Computed values

hybrid DFT (HSE06) gives Fe substituting for Ti in TiPN3 (Amm2) (1 in 6) a computed maximum gap around the Fermi energy of 1.393 eV, a computed highest occupied to lowest unoccupied eigenvalue gap of 1.393 eV, a net spin magnetization integrated over the cell of 4 Bohr magnetons and a highest spin magnetic moment among all atomic sites of 3.319 Bohr magnetons.

DFT (r2SCAN) gives a neutral hydrogen interstitial defect (Hᵢ) in monoclinic Mn₅O₈ (C2/m) (supercell size: 26 atoms) (remark: doubtful: this method may have relaxed the cell to another structure than the given one) a computed maximum gap around the Fermi energy of 0.225 eV and a computed highest occupied to lowest unoccupied eigenvalue gap of 0.225 eV.